Calculated properties

According to r²SCAN, the (100) surface of vysotskite (PdS) (P42/m) (ending in 2 S over 3 Pd) has a work function Φ of 4.8 eV.

According to r²SCAN, the (010) facet of CuPSe (Pnma) (top layer CuPSe, then CuPSe) has a work function Φ of 5.3 eV.

At the r²SCAN level, the (100) facet of Cr3PdN (P-4m2) (top layer CrPd, then Cr2N) shows a work function Φ of 3.7 eV.

According to r²SCAN, the (001) facet of CoCu3Al4 (P4/mmm) (top layer a half-occupied layer of Cu, then Al, Cu, Al and Co) has a work function Φ of 4.5 eV.

At the r²SCAN level, the (010) facet of Ti4NiC2 (Cmcm) (top layer Ti, then Ni) shows a work function Φ of 3.5 eV.

At the r²SCAN level, the (20-1) facet of Sc2Cr4Al3C3 (C2/c) (top layer Cr, then C and Sc) shows a work function Φ of 3.9 eV.

At the r²SCAN level, the (010) facet of ScPtZn (Cmcm) (top layer 2 Zn, then Pt) shows a work function Φ of 4.1 eV.

At the r2SCAN+rVV10 level, the (10-11) facet of Bi10Te3 (R-3m) (top layer Te, then Bi and Bi) shows a work function Φ of 4.2 eV.

At the r²SCAN level, the (01-12) facet of Li3Ga2 (R-3m) (top layer Li, then Ga) shows a work function Φ of 3.2 eV.

According to r²SCAN, the (103) facet of LaMnNiGe2 (I-4m2) (top layer a half-occupied layer of Mn, then Ni) has a work function Φ of 3.5 eV.

According to r²SCAN, the (10-11) surface of Zr10Ga6N (P-31m) (ending in Zr over ZrGa) has a work function Φ of 3.5 eV.

According to r2SCAN+rVV10, the (0001) facet of Sb4Te3 (R-3m) (top layer Te, then Sb, Te, Sb, Te and Sb) has a work function Φ of 4.5 eV.

At the r²SCAN level, the (001) facet of CaY5Se6 (C2/m) (top layer CaY2, then 3 Se) shows a work function Φ of 3.6 eV.

At the r2SCAN+rVV10 level, the (111) facet of La3MgO (Pm-3m) (top layer a half-occupied layer of O, then La3Mg) shows a work function Φ of 3.3 eV.

According to r²SCAN, the (101) surface of Ti2Mn2CoIrSi2 (P-4m2) (ending in 2 Mn over 2 Si) has a work function Φ of 3.6 eV.

At the r²SCAN level, the (010) facet of ZrPd (Cmcm) (top layer Zr, then Pd) shows a work function Φ of 3.8 eV.

At the r2SCAN+rVV10 level, the (001) facet of La2Sb (I4/mmm) (top layer La, then Sb) shows a work function Φ of 2.4 eV.

According to r²SCAN, the (001) surface of NbNiGe (Pnma) (ending in Nb over Ge) has a work function Φ of 4.1 eV.

According to r²SCAN, the (100) facet of Sc2CuAu3 (P4mm) (top layer a half-occupied layer of ScAu2, then ScCuAu) has a work function Φ of 3.7 eV.

At the r²SCAN level, the (111) facet of LiMgAuSn (F-43m) (top layer Li, then Sn) shows a work function Φ of 2.9 eV.

According to r²SCAN, the (10-11) facet of HfTiN2 (R-3m) (top layer a half-occupied layer of Ti, then N) has a work function Φ of 3.4 eV.

At the r²SCAN level, the (331) facet of Sc5O2 (C2/c) (top layer Sc5O2, then Sc5O2) shows a work function Φ of 3.0 eV.

According to r²SCAN, the (100) facet of LaRhIn5 (P4/mmm) (top layer 3 In, then LaRhIn2) has a work function Φ of 4.3 eV.

At the r²SCAN level, the (100) facet of TlCu4Se3 (P4/mmm) (top layer a half-occupied layer of Cu2Se2, then TlCu2Se) shows a work function Φ of 5.2 eV.